DFT results

Within ωB97M-V/C-PCM//B3LYP-D4, HF-mediated Ga–N bond scission in aqueous [Ga(OH)₃–NH₂]⁻ (cluster model for GaN in alkaline media) (explicit solvation by 3 further H2O, 1 mol dm⁻³ etchant, mechanism in which the metal first coordinates the new ligand) (remark: this method missed its lab check; the metal has fewer neighbors than in many solids, so may react far more easily than its film; the metal may hold too few waters; ωB97M-V's barriers on metals are below measured ones) is found to have a Δ‡G at 25 °C (greatest increase from the reactants or any preceding local minimum) of 11.4 kJ mol⁻¹ and a lg(k/s⁻¹) per bond from Eyring theory at 25 °C and c(etchant) = 1 mol/L of 10.8.